First-principles data

compound; case; theory; remark; result
bare Rh(111); "HfCl4 adsorbed on a full inhibitor layer of aniline (bound by aniline → C6H6N* + ½ H2; 3.0 per nm²), 0.99 nm² cell"; rev-vdW-DF2//r2SCAN+rVV10; "not checked against measurements; its electronic state is in doubt; r2SCAN+rVV10's magnetism here may be an artefact"; molecular E_ads, negative for exothermic adsorption -0.96 eV
clean (111) surface of copper; "reaction [C4H9S]* + SiH2(NEt2)2 → NEt2* + [C4H9S]SiH2(NEt2) (SiH2(NEt2)2 = bis(diethylamino)silane) at a full inhibitor layer of butanethiol (bound by BuSH → C4H9S* + ½ H2; 6.1 per nm²), 1.48 nm² cell, gas at 10 Pa"; transition-state theory on rev-vdW-DF2//r2SCAN+rVV10; "not checked against measurements; a surface atom is drawn up, over an unknown barrier; from a constrained structure, not a true saddle; the final products' energy is unknown; with estimated vibrations"; "log10(r_net / s⁻¹) per site at 150 °C, competing reactions neglected -36.1; log10(r_net / s⁻¹) per site at 250 °C, competing reactions neglected -29.7; log10(r_net / s⁻¹) per site at 350 °C, competing reactions neglected -25.3"
clean (110) surface of tungsten; "reaction AlCl3 → AlCl3* (between the inhibitors) at a full inhibitor layer of butanethiol (bound by BuSH → C4H9S* + ½ H2; 6.1 per nm²), less one molecule per cell,, 1.48 nm² cell, gas at 10 Pa"; transition-state theory on rev-vdW-DF2//r2SCAN+rVV10; "not checked against measurements; from a constrained structure, not a true saddle; the inhibitors move aside, over an unknown barrier; the reference layer relaxed to a lower form; the top may be a constrained point on the way into the layer; with estimated vibrations"; "log10(r_net / s⁻¹) per site at 150 °C, competing reactions neglected -7.3; log10(r_net / s⁻¹) per site at 250 °C, competing reactions neglected -5.9; log10(r_net / s⁻¹) per site at 350 °C, competing reactions neglected -4.9"
clean (110) surface of molybdenum; "reaction [C6H13S]* + MoO2Cl2 → Cl* + [C6H13S]MoO2Cl* at a full inhibitor layer of hexanethiol (bound by HexSH → C6H13S* + ½ H2; 5.9 per nm²), 1.54 nm² cell"; rev-vdW-DF2//r2SCAN+rVV10; "not checked against measurements; other bonds change too; the top may be a constrained point on the way into the layer"; transition-state energy relative to the separated reactants 2.03 eV
amorphous Al₂O₃ with 7.2×10¹⁴ OH/cm²; reaction O-H* + Ru(dmpd)2 → O-Ru(dmpd)* + Hdmpd (Ru(dmpd)2 = bis(2,4-dimethylpentadienyl)ruthenium), 2.22 nm² cell, gas at 10 Pa; transition-state theory on r2SCAN+rVV10; "this method missed its lab check on sticking probabilities; a lower path may exist; one patch of a glass that a learned potential made; the saddle may be that of another motion; the slab has a lower form"; "log10(r_net / s⁻¹) per site at 150 °C, competing reactions neglected -4.4; log10(r_net / s⁻¹) per site at 250 °C, competing reactions neglected -3.9; log10(r_net / s⁻¹) per site at 350 °C, competing reactions neglected -3.6; log10(r_net / s⁻¹) per site at 450 °C, competing reactions neglected -3.3"
amorphous HfO₂ with 6.7×10¹⁴ OH/cm²; "MoCl5 adsorbed on a full inhibitor layer of butanethiol (bound by BuSH + OH* → C4H9S* + H2O; 3.3 per nm²), less one molecule per cell,, 1.19 nm² cell"; optB88-vdW//r2SCAN+rVV10; "not checked against measurements; includes a rearrangement of the surface; one patch of a glass that a learned potential made"; molecular E_ads, negative for exothermic adsorption -1.74 eV
amorphous SiO₂ with 4.1×10¹⁴ OH/cm²; "reaction O-[C3H9Si]* + Si(NCO)4 → O-Si(NCO)3* + [C3H9Si]NCO at a full inhibitor layer of (dimethylamino)trimethylsilane (bound by SiMe3(NMe2) + H* → SiC3H9* + C2H7N; 2.8 per nm²), 1.45 nm² cell"; ωB97M-V//r2SCAN+rVV10; "not checked against measurements; an unconfirmed saddle; one patch of a glass that a learned potential made; the slab has a lower form"; "transition-state energy relative to the separated reactants 1.60 eV; activation energy from the adsorbed state 2.47 eV"
Si(110) surface with each topmost Si atom capped by one hydrogen atom; reaction Si-H* + HfCl4 → Si-HfCl3* + HCl, 1.25 nm² cell, gas at 10 Pa; transition-state theory on ωB97M-V//r2SCAN+rVV10; "r2SCAN+rVV10 missed its lab check on sticking probabilities; with estimated vibrations"; log10(k/s⁻¹) from the adsorbed state at 250 °C -9.3
bare Ru(0001); "reaction Ru(tmm)(CO)3 → Ru(tmm)(CO)2* + CO* (Ru(tmm)(CO)3 = tricarbonyl(trimethylenemethane)ruthenium) at a full inhibitor layer of butyltrihydroxysilane (bound by Si(nBu)(OH)3 → SiC4H11O3* + ½ H2; 5.1 per nm²), less one molecule per cell,, 1.57 nm² cell"; r2SCAN+rVV10; "not checked against measurements; the reference layer relaxed to a lower form; the top may be a constrained point on the way into the layer"; "transition-state energy relative to the separated reactants 0.20 eV; inhibitor-induced shift in transition-state energy (inhibited minus uninhibited surface, each at its best site) 4.14 eV"
clean TiN (100) facet; "reaction [CH3O]* + Mo(CO)6 → [CH3O]Mo(CO)5* + CO at a full inhibitor layer of trimethoxy(propyl)silane (bound by Si(nPr)(OMe)3 → SiC5H13O2* + CH3O*; 1.7 per nm²), less one molecule per cell,, 1.78 nm² cell, gas at 10 Pa"; transition-state theory on rev-vdW-DF2//r2SCAN+rVV10; "not checked against measurements; an upper limit; with estimated vibrations"; log10 of the reaction probability at 250 °C -1.3
hydroxylated hexagonal La₂O₃(0001) slab with a surface OH concentration of 10.0 nm⁻²; "reaction O-H* + HfCl4 → O-HfCl3* + HCl at a full inhibitor layer of aniline (bound by aniline + OH* → C6H6N* + H2O; 3.3 per nm²), less one molecule per cell,, 1.20 nm² cell"; r2SCAN+rVV10; "not checked against measurements; the slab has a lower form; the surface has many forms, and lower ones may exist"; reaction energy to the fully separated products, referenced to the separated reactants -1.47 eV
bare Co(0001); "reaction Ru(tmm)(CO)3 → Ru(tmm)(CO)2* + CO* (Ru(tmm)(CO)3 = tricarbonyl(trimethylenemethane)ruthenium) at a full inhibitor layer of butanal (bound by butanal → C4H7O* + ½ H2; 6.1 per nm²), less one molecule per cell,, 1.47 nm² cell, gas at 10 Pa"; transition-state theory on rev-vdW-DF2//r2SCAN+rVV10; "not checked against measurements; a spectator ligand has slipped on or left its metal; from a constrained structure, not a true saddle; the inhibitors move aside, over an unknown barrier; the product can fall back, so it assumes a further step that takes 1 s; the reference layer relaxed to a lower form; the top may be a constrained point on the way into the layer; with estimated vibrations"; "log10(r_net / s⁻¹) per site at 150 °C, competing reactions neglected -31.9; log10(r_net / s⁻¹) per site at 250 °C, competing reactions neglected -26.1; log10(r_net / s⁻¹) per site at 350 °C, competing reactions neglected -22.2"
amorphous TiO2 with 4.1 OH per nm²; "reaction [C5H7O2]* + TiCl4 → Cl* + [C5H7O2]TiCl3* at a full inhibitor layer of acetylacetone (enol) (bound by Hacac + OH* → C5H7O2* + H2O; 2.0 per nm²), less one molecule per cell,, 1.46 nm² cell, gas at 10 Pa"; transition-state theory on optB88-vdW//r2SCAN+rVV10; "not checked against measurements; from a constrained structure, not a true saddle; one patch of a glass that a learned potential made; the product can fall back, so it assumes a further step that takes 1 s; with estimated vibrations"; "log10(r_net / s⁻¹) per site at 150 °C, competing reactions neglected -7.9; log10(r_net / s⁻¹) per site at 250 °C, competing reactions neglected -8.9; log10(r_net / s⁻¹) per site at 350 °C, competing reactions neglected -9.6"
Si(100)-(2×1), with one NH2 and one H on each dimer, and every NH2 on the same side of the row versus methylated amorphous SiO2 (a model of SiOCH), with 2.8 Si-CH3 and 1.4 OH per nm²; initial uptake of tricarbonyl(2,3-dimethylbutadiene)ruthenium with no inhibitor, precursor at 10 Pa; transition-state theory on optB88-vdW//r2SCAN+rVV10 (no better than guessing on published processes); "r2SCAN+rVV10 missed its lab check on sticking probabilities; first steps on ideal surfaces, not a film's selectivity; one patch of a glass that a learned potential made; the limits are for a further step that takes 1 s or no time; the slab may have a lower form; this approach missed its lab check on selectivity; uptake on SiOCH may be too low"; "lower limit on the log10 ratio of the uptake rate on nitrided Si to that on SiOCH at 250 °C -3.4; lower limit on the log10 ratio of the uptake rate on nitrided Si to that on SiOCH at 350 °C -2.5; upper limit of log10 of the uptake rate ratio nitrided Si/SiOCH at T = 250 °C -1.5; upper limit of log10 of the uptake rate ratio nitrided Si/SiOCH at T = 350 °C 0.0"
amorphous Si3N4 with 4.3 NH2 and 4.3 NH per nm²; "tricarbonyl(trimethylenemethane)ruthenium adsorbed on a full inhibitor layer of 1,2-ethanedithiol (bound by ethanedithiol + NH2* → C2H5S2* + NH3; 3.4 per nm²), less one molecule per cell,, 1.16 nm² cell"; transition-state theory on optB88-vdW//r2SCAN+rVV10; "not checked against measurements; one patch of a glass that a learned potential made; the reference layer relaxed to a lower form; the slab has a lower form; with estimated vibrations"; "activation energy of non-dissociative desorption at 250 °C (Arrhenius) 0.86 eV; log10 of the first-order rate constant for molecular desorption in s⁻¹ at 150 °C 7.3; log10 of the first-order rate constant for molecular desorption in s⁻¹ at 250 °C 9.2; log10 of the first-order rate constant for molecular desorption in s⁻¹ at 350 °C 10.6"
(0001) face of AlN with NH₂ on three quarters of the surface aluminum atoms and NH₃ on the remainder, after MoO₂Br₂ converts one N-H* site to N-MoO₂Br* with loss of HBr; H2 adsorbed, 1.00 nm² cell, gas at 10 Pa; transition-state theory on r2SCAN+rVV10; "not checked against measurements; the polar slab has an unscreened field; the precursor's own reaction is doubtful"; log10 of the equilibrium fractional coverage by the intact molecule at 250 °C, ignoring reactions -7.5
bare Ru(0001) versus β-Si3N4(0001) with 6.0 Cl and 6.0 NH per nm²; initial uptake of tricarbonyl(2,3-dimethylbutadiene)ruthenium with no inhibitor, precursor at 10 Pa; transition-state theory on optB88-vdW//r2SCAN+rVV10 (no better than guessing on published processes); "r2SCAN+rVV10 missed its lab check on sticking probabilities; first steps on ideal surfaces, not a film's selectivity; this approach missed its lab check on selectivity; uptake on Ru(0001) may be too high"; "log10 uptake-rate selectivity of Ru(0001) over chlorinated Si₃N₄ at 150 °C 16.5; log10 uptake-rate selectivity of Ru(0001) over chlorinated Si₃N₄ at 250 °C 14.2; log10 uptake-rate selectivity of Ru(0001) over chlorinated Si₃N₄ at 350 °C 12.6"
disordered RuO₂ layer on Ru(0001), with 3.8 OH per nm² (a model of ruthenium's native oxide); reaction O-H* + HfCp(OMe)3 → O-Hf(C5H5)(OMe)2* + MeOH (HfCp(OMe)3 = (cyclopentadienyl)trimethoxohafnium), 1.57 nm² cell; r2SCAN+rVV10; "one patch of a glass that a learned potential made; the path is probably at a poor site"; final-state (FS) bond length of the new Hf–O bond 2.05 Å
amorphous MoO3 with 4.1 OH per nm² (a model of molybdenum's native oxide); "bis(ethylcyclopentadienyl)ruthenium adsorbed on a full inhibitor layer of (dimethylamino)trimethylsilane (bound by SiMe3(NMe2) + H* → SiC3H9* + C2H7N; 2.7 per nm²), less one molecule per cell,, 1.46 nm² cell"; transition-state theory on HSE06-D3(BJ)//r2SCAN+rVV10; "not checked against measurements; one patch of a glass that a learned potential made; with estimated vibrations"; "activation energy of non-dissociative desorption at 250 °C (Arrhenius) 0.98 eV; log10 of the first-order rate constant for molecular desorption in s⁻¹ at 150 °C 6.6; log10 of the first-order rate constant for molecular desorption in s⁻¹ at 250 °C 8.8; log10 of the first-order rate constant for molecular desorption in s⁻¹ at 350 °C 10.3"
bare cubic TaN(100), distorted; "tetrakis(dimethylamido)hafnium adsorbed on a full inhibitor layer of ethanol (bound by EtOH → C2H5O* + ½ H2; 7.8 per nm²), less one molecule per cell,, 1.54 nm² cell"; r2SCAN+rVV10; "its electronic state is in doubt; the ideal slab's distortion is peculiar to this cell"; "smallest separation between an C atom of the molecule and an H atom of an inhibitor 2.64 Å; Δz of the precursor's Hf from the undisturbed layer's top heavy atom, positive above it 3.7 Å; net molecular charge in the adsorbed state (Bader partitioning) 0.01 e"
bare Si-Co-Si-terminated CoSi₂(111) surface; "tetrakis(dimethylamido)hafnium adsorbed on a full inhibitor layer of butanethiol (bound by BuSH → C4H9S* + H*; 3.6 per nm²), less one molecule per cell,, 1.10 nm² cell"; r2SCAN+rVV10; not checked against measurements; molecular E_ads, negative for exothermic adsorption -1.07 eV
bare NiAl(110); "reaction [C4H9S]* + Hf(NMe2)4 → NMe2* + [C4H9S]Hf(NMe2)3 (Hf(NMe2)4 = tetrakis(dimethylamido)hafnium) at a full inhibitor layer of butanethiol (bound by BuSH → C4H9S* + ½ H2; 6.5 per nm²), 0.92 nm² cell, gas at 10 Pa"; transition-state theory on optB88-vdW//r2SCAN+rVV10; "not checked against measurements; a surface atom is drawn up, over an unknown barrier; the separated products may be too high; with estimated vibrations"; "Arrhenius desorption energy E_des of the gaseous product, T = 250 °C 1.49 eV; log10 of the rate coefficient for desorption of the gaseous product in s⁻¹ at 250 °C 8.7"